Calculated properties

formula  case  method  remark  energy of the crystal that it was cut from relative to the bulk monoclinic (P21/c) phase [meV per cation]
unsupported 6-cation-layer Hf0.5Zr0.5O2 (001) slab cleaved from the tetragonal P42/nmc phase  indices based on a 3.6 × 3.6 × 5.2 Å unit cell, layered Hf/Zr ordering, 3 adsorbed H2O per face, 26 Å² surface cell  PBEsol on r2SCAN+rVV10 geometries  not checked against measurements  106.7
unsupported 8-cation-layer HfO2 (100) slab cleaved from the tetragonal P42/nmc phase  indices for (a, b, c) = (3.6, 3.6, 5.2) Å, 1 NH3(ads) per 37 Å² on each side  r2SCAN+rVV10  not checked against measurements  127.8
a free-standing (101) film of 8 cation layers cut from polar orthorhombic (Pca21) ZrO2  polar axis c, with 2 × (O replaced by 2 F) on each face per 37 Å² cell  r2SCAN+rVV10  not checked against measurements  34.8